ordered AlTe0.25Se0.25S0.5, freestanding sheet | RPBE (remark: doubtful) | E_vac − E_VBM: 5.15 eV
tetragonal BaSrBiCl [P4/mmm], (110) face, 13.2 Å thick film | PBEsol | surface energy γ: 0.26 J m⁻²
Ga4AlP4As [Cm], neutral As-on-P antisite (site 1 of 4), 30-atom cell | PBE0@PBE | calculated width of the largest electronic gap close to E_F: 2.769 eV | calculated ε(lowest unoccupied) − ε(highest occupied): 2.769 eV
WC-type TaN, (11-20) face, 10.2 Å thick film | PBE (remark: doubtful: it includes the strain energy of another functional's geometry) | surface energy γ: 3.13 J m⁻²
γ-Ge3N4, C_N center, dopant: C, 12.5% | PBE | total spin magnetic moment of the cell: 0.908 Bohr magnetons | maximum site-projected spin moment: 0.252 Bohr magnetons
SnSi3 [P3m1], (11-20) surface, 4.1 Å film, hydrogen-capped | LDA (remark: doubtful: it includes the strain energy of another functional's geometry) | γ (relative to bulk and molecular H2): 0.034 J m⁻²
Si2CGe [P3m1], Ga substituting for Si (next to 1 Ge and 3 Si), 25% Ga | PBE | electronic density of states near the Fermi level (within about 0.4 eV): 0.184 states/eV per atom
2H-Ag, (0001) face, 9.5 Å thick film | r2SCAN | electronic density of states near the Fermi level (within about 0.2 eV): 0.281 states/eV per atom
Ga3Al2AsSb4 [Cm], (010) surface, 6.4 Å film | PBEsol | average distance from each atom to its closest neighbor: 2.575 Å | film thickness measured between the outermost atomic centers: 4.933 Å | minimum atomic pair distance r_min: 2.439 Å
AlB2-type MnB2 [P6/mmm], Ni_Mn center, sublattice concentration 1/8 | vdW-DF-cx (remark: doubtful: it includes the strain energy of another functional's geometry) | substitution energy: 1.61 eV
monoclinic WMo2C3 [Cm], (010) face, 5.8 Å thick film | PBEsol | workfunction: 4.47 eV
rhombohedral In2O3 [R3m], neutral V_O center (site 2 of 3), O-rich case, periodic cell with 35 atoms | SCAN (remark: doubtful: it includes the strain energy of another functional's geometry) | ΔE_f: 3.57 eV
3R-CuYO2, Cd_Cu center, dopant: Cd, 25% | PBEsol | lattice parameter along the a axis: 3.516 Å | lattice parameter c: 17.26 Å | average bond length at the dopant site (2 nearest neighbors): 2.162 Å | relative change in mean atomic volume: 2.447 %
cubic ordered K0.5Li0.5Ta0.5Nb0.5O3 [F-43m] | LDA (remark: doubtful: the cell and its end members may not have kept one structure) | mixing enthalpy with respect to Fm-3m K2TaNbO6 and Fm-3m Li2TaNbO6: 2.713 meV/atom
monoclinic RhCo [C2/m], (100) face, 16.6 Å thick film | LDA | electronic density of states near the Fermi level (within about 0.2 eV): 1.515 states/eV per atom | spin polarisation near the Fermi level: 2.20 % | maximum site-projected spin moment: 1.773 Bohr magnetons
trigonal Ti2NbMoN4 [P3m1] | PBEsol | spin polarisation near the Fermi level: -0.43 % | maximum site-projected spin moment: 0.344 Bohr magnetons
W3SiC4 [P-43m] | r2SCAN | electronic density of states near the Fermi level (within about 0.4 eV): 0.455 states/eV per atom
sphalerite-type CdSe, (110) face, 6.6 Å thick film | HSE06@PBE | E_vac − E_VBM: 6.19 eV; vs measured: CdSe (phase not stated): ionisation energy = 6.62 eV (single crystal, (110) face, 1x1 surface)
monoclinic ordered InAlSe1.5S1.5 [C2] | PBEsol | ΔH_f: -0.72 eV atom⁻¹
Fe6PtSi [P4/mmm] | r2SCAN | electronic density of states near the Fermi level (within about 0.4 eV): 0.677 states/eV per atom | spin polarisation near the Fermi level: -52.13 % | maximum site-projected spin moment: 2.955 Bohr magnetons
w-BN, (11-20) face, 7.6 Å thick film | PBEsol | average distance from each atom to its closest neighbor: 1.495 Å | film thickness measured between the outermost atomic centers: 6.269 Å | minimum atomic pair distance r_min: 1.414 Å
tetragonal Ni2B [I4/mcm], (101) face, 8.0 Å thick film | PBE (remark: doubtful: it includes the strain energy of another functional's geometry) | surface energy γ: 2.24 J m⁻²
orthorhombic Mg3CuAg4 [C222] | PBEsol | ΔH_f: -0.15 eV atom⁻¹
zinc-blende ZnS [F-43m], (110) surface, 7.6 Å film | LDA (remark: doubtful: it includes the strain energy of another functional's geometry) | surface energy γ: 0.76 J m⁻²